monoclinic (P21/c) HfO2 with Sr on 3.12% of the cation sites and compensating vacancies on 1.56% of the O sites, clamped to the polar phase's (111) plane at +3% biaxial strain, in its own lowest orientation, one quasi-random Hf31SrO63 cell
functional: r2SCAN+rVV10
remark: not checked against measurements
pseudocubic lattice parameter, shortest axis: 4.970 Å
intermediate pseudocubic lattice parameter: 5.144 Å
longest edge of the pseudocubic cell: 5.327 Å

tetragonal P42/nmc Hf$_{0.5}$Zr$_{0.5}$O$_{2}$ with Ti substituting 12.5% of the cations, clamped to the polar phase's (001) plane at +2% biaxial strain, in its own lowest orientation, one quasi-random Hf14Zr14Ti4O64 cell
functional: LDA
remark: not checked against measurements; the tetragonal cell is distorted, and is tetragonal only on average
pseudocubic lattice parameter, shortest axis: 4.960 Å
intermediate pseudocubic lattice parameter: 5.052 Å
longest edge of the pseudocubic cell: 5.275 Å

titanium-doped HfO$_{2}$, antipolar orthorhombic phase (Pbca), dopant concentration 6.25% of cation sites, clamped to the polar phase's (111) plane at -1% biaxial strain, in its own lowest orientation, one quasi-random Hf30Ti2O64 cell
functional: r2SCAN+rVV10
remark: not checked against measurements
pseudocubic lattice parameter, shortest axis: 4.960 Å
intermediate pseudocubic lattice parameter: 5.017 Å
longest edge of the pseudocubic cell: 5.191 Å

Hf$_{0.5}$Zr$_{0.5}$O$_{2}$ (polar orthorhombic Pca2₁) doped with Al on 6.25% of the cation sublattice and charge-balanced by vacancies on 1.56% of O sites, clamped to the polar phase's (111) plane at +2% biaxial strain, in its own lowest orientation, one quasi-random Hf15Zr15Al2O63 cell
functional: r2SCAN+rVV10
remark: not checked against measurements
pseudocubic lattice parameter, shortest axis: 5.062 Å
intermediate pseudocubic lattice parameter: 5.072 Å
longest edge of the pseudocubic cell: 5.273 Å

tin-doped HfO$_{2}$, antipolar orthorhombic phase (Pbca), dopant concentration 37.5% of cation sites, stress-free, one quasi-random Hf20Sn12O64 cell
functional: LDA
remark: not checked against measurements
pseudocubic lattice parameter, shortest axis: 4.958 Å
intermediate pseudocubic lattice parameter: 5.015 Å
longest edge of the pseudocubic cell: 5.168 Å

Ca-doped m-ZrO$_{2}$ (P21/c), 3.12 cat% Ca, with 1.56% compensating O vacancies, clamped to the polar phase's (001) plane at -1% biaxial strain, in its own lowest orientation, one quasi-random Zr31CaO63 cell
functional: LDA
remark: not checked against measurements
pseudocubic lattice parameter, shortest axis: 4.970 Å
intermediate pseudocubic lattice parameter: 5.162 Å
longest edge of the pseudocubic cell: 5.293 Å

polar Pca2₁ orthorhombic HfO$_{2}$, clamped to the polar phase's (001) plane at -2% biaxial strain, in its own lowest orientation
functional: r2SCAN
remark: not checked against measurements
pseudocubic lattice parameter, shortest axis: 4.929 Å
intermediate pseudocubic lattice parameter: 5.142 Å
longest edge of the pseudocubic cell: 5.263 Å

ZrO$_{2}$:Ce (6.25 cat%) in the monoclinic P21/c phase, clamped to the polar phase's (111) plane at +2% biaxial strain, in its own lowest orientation, one quasi-random Zr30Ce2O64 cell
functional: PBEsol
remark: not checked against measurements
pseudocubic lattice parameter, shortest axis: 4.988 Å
intermediate pseudocubic lattice parameter: 5.139 Å
longest edge of the pseudocubic cell: 5.355 Å

HfO$_{2}$ in the tetragonal P42/nmc structure with Ni replacing 6.25% of the cations, charge-balanced by vacancies on 3.12% of the O sites, stress-free, one quasi-random Hf30Ni2O62 cell
functional: PBEsol
remark: not checked against measurements; the tetragonal cell is distorted, and is tetragonal only on average
pseudocubic lattice parameter, shortest axis: 5.048 Å
intermediate pseudocubic lattice parameter: 5.057 Å
longest edge of the pseudocubic cell: 5.128 Å

(Lu, Ta) co-doped monoclinic HfO$_{2}$ (P21/c) with 3.12% Lu and 3.12% Ta on the cation sites, stress-free, one quasi-random Hf30LuTaO64 cell
functional: r2SCAN
remark: not checked against measurements
pseudocubic lattice parameter, shortest axis: 5.116 Å
intermediate pseudocubic lattice parameter: 5.183 Å
longest edge of the pseudocubic cell: 5.296 Å

monoclinic (P21/c) ZrO2 with Tm on 18.8% of the cation sites and compensating vacancies on 4.69% of the O sites, stress-free, one quasi-random Zr26Tm6O61 cell
functional: PBEsol
remark: not checked against measurements; the monoclinic phase is strongly distorted
pseudocubic lattice parameter, shortest axis: 5.189 Å
intermediate pseudocubic lattice parameter: 5.196 Å
longest edge of the pseudocubic cell: 5.321 Å

tetragonal P42/nmc Hf$_{0.5}$Zr$_{0.5}$O$_{2}$ with Ti substituting 6.25% of the cations, stress-free, one quasi-random Hf15Zr15Ti2O64 cell
functional: PBEsol
remark: not checked against measurements
pseudocubic lattice parameter, shortest axis: 5.050 Å
intermediate pseudocubic lattice parameter: 5.052 Å
longest edge of the pseudocubic cell: 5.186 Å

HfO$_{2}$ (polar orthorhombic Pca2₁) doped with Ba on 3.12% of the cation sublattice and charge-balanced by vacancies on 1.56% of O sites, clamped to the polar phase's (001) plane at +2% biaxial strain, in its own lowest orientation, one quasi-random Hf31BaO63 cell
functional: LDA
remark: not checked against measurements
pseudocubic lattice parameter, shortest axis: 4.920 Å
intermediate pseudocubic lattice parameter: 5.078 Å
longest edge of the pseudocubic cell: 5.306 Å

polar Pca2₁ orthorhombic Hf$_{0.5}$Zr$_{0.5}$O$_{2}$, clamped to the polar phase's (001) plane at 0% biaxial strain, in its own lowest orientation, one quasi-random Hf16Zr16O64 cell
functional: PBEsol
remark: not checked against measurements
pseudocubic lattice parameter, shortest axis: 5.034 Å
intermediate pseudocubic lattice parameter: 5.056 Å
longest edge of the pseudocubic cell: 5.242 Å

polar orthorhombic (Pca21) ZrO2 with Gd on 6.25% of the cation sites and compensating vacancies on 1.56% of the O sites, clamped to the polar phase's (111) plane at -1% biaxial strain, in its own lowest orientation, one quasi-random Zr30Gd2O63 cell
functional: PBEsol
remark: not checked against measurements
pseudocubic lattice parameter, shortest axis: 5.066 Å
intermediate pseudocubic lattice parameter: 5.104 Å
longest edge of the pseudocubic cell: 5.236 Å

HfO$_{2}$ + 12.5 at.% Al + 12.5 at.% Ta (cation basis), orthorhombic Pbca, antipolar, stress-free, one quasi-random Hf24Al4Ta4O64 cell
functional: r2SCAN+rVV10
remark: not checked against measurements
pseudocubic lattice parameter, shortest axis: 4.930 Å
intermediate pseudocubic lattice parameter: 5.003 Å
longest edge of the pseudocubic cell: 5.158 Å